We ran DFT-PBE on monoclinic Cs3K2NaSb2 (P2/m, No. 10) and found that its magnetic moment per atom is 0.00 μB/atom.

When monoclinic Na3Mo2Br9 (Cm, No. 8) is calculated with r²SCAN+rVV10, the magnetic moment per atom is 0.43 μB/atom.

When rhombohedral LiU2O6 (R3, No. 146) is calculated with r²SCAN+U (remark: the magnetic order is undecided), the magnetic moment per atom is 0.11 μB/atom.

When ErTi3Bi4 (Fmmm) is calculated with DFT-PBE (remark: 4f moments left out), the magnetic moment per atom is 0.00 μB/atom.

We ran r²SCAN+D4 on trigonal HgAs2 (P-3m1, No. 164) and found that its magnetic moment per atom is 0.00 μB/atom.

We ran r²SCAN+rVV10 on monoclinic RbNb3O2N4 (C2/c, No. 15) and found that its magnetic moment per atom is 0.00 μB/atom.

We ran r²SCAN+U on Rb2NiPdF6 (R-3m) and found that its magnetic moment per atom is 0.20 μB/atom.

When orthorhombic NdScO3 (Cmcm, No. 63) is calculated with DFT-r2SCAN (remark: 4f moments left out), the magnetic moment per atom is 0.00 μB/atom.

We ran DFT-r2SCAN on orthorhombic Th3NiSi (Pmc21, No. 26) and found that its magnetic moment per atom is 0.00 μB/atom.

When monoclinic Sb2S3 (Cm, No. 8) is calculated with HSE06+D3, the magnetic moment per atom is 0.00 μB/atom.

We ran DFT-PBE on hexagonal Zr2CuZn3 (P6/mmm, No. 191) and found that its magnetic moment per atom is 0.00 μB/atom.

We ran r²SCAN+rVV10 on monoclinic AgFeCrF7 (Cc, No. 9) and found that its magnetic moment per atom is 0.00 μB/atom.

When rhombohedral CaTiF6 (R-3, No. 148) is calculated with r²SCAN+U, the magnetic moment per atom is 0.00 μB/atom.

When tetragonal Mn2ThSi4O12 (P4/nbm, No. 125) is calculated with r²SCAN+U+rVV10, the magnetic moment per atom is 0.00 μB/atom.

When cubic Ba2SbBr (Fm-3m, No. 225) is calculated with r²SCAN+rVV10, the magnetic moment per atom is 0.00 μB/atom.

When Fe2SbF9 (C2) is calculated with DFT-PBE, the magnetic moment per atom is 0.00 μB/atom.

When orthorhombic Cs2Na3ScTe4 (C222, No. 21) is calculated with r²SCAN+rVV10, the magnetic moment per atom is 0.00 μB/atom.

We ran DFT-r2SCAN on orthorhombic Sc2Ni2AlSi (Pmc21, No. 26) and found that its magnetic moment per atom is 0.00 μB/atom.

When tetragonal LaRu2Zn2 (P4/nmm, No. 129) is calculated with DFT-r2SCAN, the magnetic moment per atom is 0.00 μB/atom.

We ran r²SCAN+rVV10 on cubic SrF2 and found that its magnetic moment per atom is 0.00 μB/atom.

We ran DFT-HSE06 on half-Heusler LiMgSb and found that its magnetic moment per atom is 0.00 μB/atom.

When tetragonal FeP2O6 (I-42m, No. 121) is calculated with r²SCAN+U, the magnetic moment per atom is 0.00 μB/atom.

When orthorhombic V3Cr2C4 (Cmcm, No. 63) is calculated with DFT-PBE, the magnetic moment per atom is 0.00 μB/atom.

When triclinic (AsCl3)(AsF3) (P-1, No. 2) is calculated with r²SCAN+rVV10, the magnetic moment per atom is 0.00 μB/atom.